{"formula": "SnGeSe2", "sg": "P4/mmm, no. 123", "xc": "PET-OMAD-S (machine-learned potential)", "total-energy difference E − E(ordered R-3m) [meV atom⁻¹]": 23.00}
{"formula": "Ba2PdS", "sg": "Fd-3m, no. 227", "xc": "HSE12s", "remark": "doubtful: it includes the strain energy of another functional's geometry", "total-energy difference E − E(ordered R-3m) [meV atom⁻¹]": 1.436}
{"formula": "CaGeTe2", "sg": "Imma, no. 74", "xc": "GGA-PBEsol", "total-energy difference E − E(ordered R-3m) [meV atom⁻¹]": -4.880}
{"formula": "CaZrN2", "sg": "R-3m, no. 166", "case": "P2/m order with 50% unlike pairs", "xc": "r²SCAN", "total-energy difference E − E(ordered R-3m) [meV atom⁻¹]": 0.000}
{"formula": "IrCo2AgAl4", "sg": "C2/m, no. 12", "case": "C2/m order", "xc": "r²SCAN", "remark": "doubtful: it includes the strain energy of another functional's geometry", "total-energy difference E − E(ordered R-3m) [meV atom⁻¹]": -7.913}
{"formula": "TiAg", "sg": "Fd-3m, no. 227", "xc": "HSE", "remark": "doubtful: it includes the strain energy of another functional's geometry", "total-energy difference E − E(ordered R-3m) [meV atom⁻¹]": -66.88}
{"formula": "copper indium diselenide", "sg": "C2/m, no. 12", "case": "P2/m order with 50% unlike pairs", "xc": "vdW-DF-C09", "remark": "doubtful: it includes the strain energy of another functional's geometry", "total-energy difference E − E(ordered R-3m) [meV atom⁻¹]": -0.020}
{"formula": "La2AsSb", "sg": "Imma, no. 74", "xc": "OFR2", "remark": "doubtful: it includes the strain energy of another functional's geometry", "total-energy difference E − E(ordered R-3m) [meV atom⁻¹]": 14.49}